Computed values

Compound	Symmetry	System	Functional	Remark	Result
splitting of the Si–Cl bond in Si(SiH<sub>3</sub>)<sub>3</sub>–Cl (a cluster mimicking Si after halogen-based etching) on reaction with HF under aqueous conditions	-	1 further explicit water, etchant at 1 mol/L, associative path	LC-ωPBE-D3(BJ)/SMD//B3LYP-D4	this method missed its lab check	Gibbs free energy barrier at 25 °C (largest rise from the reactants or any preceding minimum) 51.8 kJ mol⁻¹; log10 of the Eyring rate constant per bond (s⁻¹) at 25 °C and 1 M etchant 3.7
CaMgSi<sub>2</sub>O<sub>6</sub> (amorphous)	-	reaction Ca-O + HF → Ca-F + H-O of one molecule with one Ca-O bond, at one 2.31 Å bond picked for a low transition state, with the attacked Ca bonded to 6 O, and the leaving O to 1 Si and 2 Ca at angles of 108° and 132° to the bond	PBE0-D3(BJ) on r2SCAN+rVV10 geometries	a learned potential made the glass; the molecule falls apart with no barrier; the attacked bond doesn't fully break	calculated cell bandgap at the Γ point after the reaction 6.41 eV
near-interface As vacancy in Al<sub>2</sub>O<sub>3</sub>/In<sub>0.5</sub>Ga<sub>0.5</sub>As(110)	-	7.1 Å into the In0.5Ga0.5As from interface 1, the upper (110) face of In0.5Ga0.5As against Al2O3, at a site bonded to 2 Ga + 2 In	HISS	one site in one model; the same calculation in HSE06 missed its lab check	+1/-1 CTL relative to the In<sub>0.5</sub>Ga<sub>0.5</sub>As VBM 0.83 eV
YAl3N4	Cm	Rh on Al's site, an ordered alloy, on the 2a site with 4 N neighbours at a mean 1.95 Å	DD-RSH-CAM	-	nearest-neighbour distance d<sub>NN</sub> of Rh (neighbour: N), charge +2 1.77 Å; Rh displacement from the ideal lattice site, charge state +2 0.55 Å; nearest-neighbour distance d<sub>NN</sub> of Rh (neighbour: N), charge +1 1.90 Å; Rh displacement from the ideal lattice site, charge state +1 0.13 Å; nearest-neighbour distance d<sub>NN</sub> of Rh (neighbour: N), charge 0 1.95 Å; Rh displacement from the ideal lattice site, charge state 0 0.16 Å